- NiPtO₄ (I4₁md): r2SCAN+U abs. cross section per particle volume (small sphere in water, 400–700 nm) 17 μm²/μm³, abs. cross section per particle volume (small sphere in water, 700–1350 nm) 13 μm²/μm³